Computed values

Crystal	Theory	Remark	Result
Σ17 (223) symmetric tilt CSL boundary about the [1-10] axis in fcc Rh	RPBE	the same calculation in r2SCAN missed its lab check	specific grain boundary energy 1.053 J/m^2
the Σ3 (112)[1-10] symmetric tilt grain boundary in rock-salt TiC	DFT-r2SCAN	not checked against measurements	interfacial energy of the grain boundary 2.003 J/m^2; V$_{xs}$/A -0.01 Å